Calculated properties

Formula; System; Method; Remark; Log10 of the net rate per site in s⁻¹, ignoring competing reactions (150 °C); Log10 of the net rate per site in s⁻¹, ignoring competing reactions (250 °C); Log10 of the net rate per site in s⁻¹, ignoring competing reactions (350 °C)
amorphous SiO₂ surface bearing 4.1 OH groups per nm²; "reaction O-[C8H11O2Si]* + Hf(NMe2)4 → O-Hf(NMe2)3* + [C8H11O2Si]NMe2 (Hf(NMe2)4 = tetrakis(dimethylamido)hafnium) at a full inhibitor layer of trimethoxy(phenyl)silane (bound by SiPh(OMe)3 + H* → SiC8H11O2* + CH4O; 2.1 per nm²), A = 1.45 nm², P = 10 Pa"; transition-state theory on optB88-vdW//r2SCAN+rVV10; "not checked against measurements; one patch of a glass that a learned potential made; the slab has a lower form; with estimated vibrations"; -13.4; -12.1; -11.3
amorphous Si3N4 with 4.3 NH2 and 4.3 NH per nm²; "reaction Ru(PhEt)(Et-chd) → Ru(PhEt)* + Et-chd (Ru(PhEt)(Et-chd) = (1-ethyl-1,4-cyclohexadiene)(ethylbenzene)ruthenium) at a full inhibitor layer of acetic acid (bound by AcOH + NH2* → C2H3O2* + NH3; 4.3 per nm²), 1.16 nm² cell, gas at 10 Pa"; transition-state theory on rev-vdW-DF2//r2SCAN+rVV10; "not checked against measurements; a spectator ligand has slipped on or left its metal; crowded by its periodic images; from a constrained structure, not a true saddle; its edge-sharing tetrahedra may be unusually reactive; one patch of a glass that a learned potential made; the products lie above the transition state; the separated products may be too high; the slab has a lower form; with estimated vibrations"; -24.6; -19.8; -16.5